Simulation summary

crystal & symmetry & method & remark & result \\
\hline
LaYO3 & C2, no. 5 & r²SCAN & - & C44 57.5 GPa; C55 43.0 GPa; C66 57.1 GPa; C15 1.1 GPa; C25 0.6 GPa; C35 1.1 GPa \\
CrMn2Pt9 & P4/mmm, no. 123 & r²SCAN & - & C11 321 GPa; C12 191 GPa; C13 186 GPa; C33 323 GPa; C44 113 GPa; C66 112 GPa \\
SrMg3Ga2 & C2/m & r²SCAN & - & C11 64.2 GPa; C12 32.6 GPa; C13 27.7 GPa; C22 79.5 GPa; C23 20.7 GPa; C33 70.8 GPa \\
Ni5IrCu2 & Immm, no. 71 & r²SCAN & - & C44 133 GPa; C55 133 GPa; C66 53.4 GPa \\
Zr2Ni2Cu & Immm, no. 71 & r²SCAN & - & C11 215 GPa; C12 133 GPa; C13 124 GPa; C22 227 GPa; C23 102 GPa; C33 228 GPa \\
Bi5CuS8 & C2, no. 5 & r²SCAN & - & C46 -4.5 GPa \\
KFeS2 & C2/c, no. 15 & r²SCAN & - & C44 5.6 GPa; C55 16.7 GPa; C66 10.5 GPa; C15 -2.4 GPa; C25 -2.0 GPa; C35 -9.2 GPa \\
KCdAu3(CN)6 & P312, no. 149 & r²SCAN & - & C11 25.0 GPa; C12 16.0 GPa; C13 40.8 GPa; C33 132 GPa; C44 15.3 GPa; C15 5.4 GPa \\
Nb3MoGa2C2 & P3m1 & r²SCAN & - & C11 317 GPa; C12 97.7 GPa; C13 154 GPa; C33 289 GPa; C44 147 GPa; C14 3.3 GPa \\
Ba3AgAl & P21/m, no. 11 & r²SCAN & - & C11 26.4 GPa; C12 11.0 GPa; C13 14.1 GPa; C22 36.3 GPa; C23 11.4 GPa; C33 19.9 GPa \\
ScRhF6 & R-3, no. 148 & r²SCAN & - & C11 56.2 GPa; C12 -11.7 GPa; C13 27.2 GPa; C33 85.8 GPa; C44 52.4 GPa; C14 -25.6 GPa \\
Ag6AuZn5 & Immm, no. 71 & r²SCAN & - & C44 60.9 GPa; C55 25.7 GPa; C66 56.6 GPa \\
YPt4Al & Cmmm, no. 65 & r²SCAN & - & C44 25.6 GPa; C55 107 GPa; C66 50.2 GPa \\
BaFe2AsN2 & P21/m, no. 11 & r²SCAN & elastically unstable & C44 2.8 GPa; C55 25.4 GPa; C66 3.7 GPa; C15 3.5 GPa; C25 -7.6 GPa; C35 7.3 GPa \\
CuZnRhO4 & Imma, no. 74 & r²SCAN & - & C44 76.5 GPa; C55 69.0 GPa; C66 45.3 GPa \\
Ti4Mo3Cu & Pmmm, no. 47 & r²SCAN & - & C44 63.5 GPa; C55 31.5 GPa; C66 43.6 GPa \\